With r2SCAN, we obtain for the Al–N complex (AlGe–NGe) in diamond-cubic germanium (-2 charge state, lattice parameters fixed at experimental values) an average Bader charge of 2 Ge atoms 4.0 Å from the defect center of -0.02 e, an average Bader charge of 4 Ge atoms 4.6 Å from the defect center of -0.03 e and an average Bader charge of 2 Ge atoms 4.7 Å from the defect center of -0.02 e.